{"formula": "W5Ir2B14", "sg": "P21/m", "xc": "DFT-r2SCAN", "density ρ [g/cm3]": 12.27, "ΔE vs. competing phases [meV per atom]": -1, "cohesive energy of the solid [eV per atom]": 7.05, "density of states at the Fermi level [per eV per atom]": 0.19}